DFT results

Calculations on indium at the gallium position next to a missing gallium atom in gallium mononitride (charge 0, spin 3/2, about Cs symmetry, nucleus: Ga with 4 N at 1.92 to 1.94 Å, 1.94 Å from the atom with the most spin, mean of 2 alike) with HSE06 yield a quadrupole coupling eQVzz/h of ⁶⁹Ga of 12.4 MHz, a field-gradient asymmetry η of 0.31, a net spin on the atom (in its Voronoi cell) of -0.005 electrons, a net s spin on the atom (in its PAW sphere) of -0.006 electrons, a net p spin on the atom (in its PAW sphere) of -0.010 electrons and a net d spin on the atom (in its PAW sphere) of 0.009 electrons.
Calculations on beryllium at the gallium position in β-gallium sesquioxide (C2/m, No. 12) (charge 0, spin 1/2, on the Ga site with 4 O at a mean 1.84 Å, about Cs symmetry, nucleus: Ga with 4 O at 1.82 to 1.86 Å, 3.24 Å from the atom with the most spin) with r²SCAN on HSE06 geometries yield a quadrupole coupling eQVzz/h of ⁶⁹Ga of -15.7 MHz and a net spin on the atom (in its Voronoi cell) of -0.001 electrons.
Calculations on Ga on Al's site next to a vacancy of O in θ-Al2O3 (C2/m) (charge -1, spin 1/2, on the Al site with 4 O at a mean 1.77 Å and the O site with 3 Al at a mean 1.79 Å, about C1 symmetry, nucleus: Ga with 3 O at 1.91 to 1.99 Å and 1 Al at 2.42 Å, part of the defect, 3.11 Å from the atom with the most spin) with HSE06 yield a quadrupole coupling eQVzz/h of ⁶⁹Ga of -48.1 MHz, a field-gradient asymmetry η of 0.54, a net spin on the atom (in its Voronoi cell) of 0.166 electrons, a net s spin on the atom (in its PAW sphere) of 0.093 electrons, a net p spin on the atom (in its PAW sphere) of 0.035 electrons and a net d spin on the atom (in its PAW sphere) of 0.009 electrons.
With r²SCAN on HSE06 geometries, we obtain for Ga on Si's site next to S on O's site in α-quartz SiO2 (P3221) (charge +2, spin 1/2, about C1 symmetry, nucleus: Ga with 4 O at 1.74 to 2.01 Å, part of the defect, 3.6 Å from the atom with the most spin) a quadrupole coupling eQVzz/h of ⁶⁹Ga of 62.4 MHz and a net spin on the atom (in its Voronoi cell) of 0.000 electrons.
With PBEsol on HSE06 geometries, we obtain for Ga on Hf's site next to Ga on Hf's site in HfZrO4 (Pc) (polar orthorhombic phase, Hf and Zr in alternate (001) planes, charge -1, spin 1/2, about C1 symmetry, nucleus: Ga with 6 O at 1.90 to 2.16 Å, part of the defect, 1.9 Å from the atom with the most spin) (remark: this charge is never the stable one) a quadrupole coupling eQVzz/h of ⁶⁹Ga of -20.1 MHz and a net spin on the atom (in its Voronoi cell) of -0.007 electrons.